Simulation summary

We ran hybrid DFT (HSE06) on SrSiP in P4/nmm (remark: without LO-TO splitting) and found that its highest optical phonon frequency at Γ is 544 cm-1. When CaAu$_2$Al in P6$_3$/mmc is calculated with DFT (LDA), the DOS near E$_F$ (about ±0.2 eV) is 0.382 states/eV per atom.